Calculated properties

formula, symmetry, method, frequency of the lowest Γ-point optical mode (negative values denote imaginary frequencies) [cm-1]
ordered Ba0.5Ca0.5SnO3, "P4/mmm, #123", CHGNet 0.3.0 (machine-learned potential), -166.5
ordered AlAs0.5Sb0.5, "R3m, #160", optB88-vdW, 61.91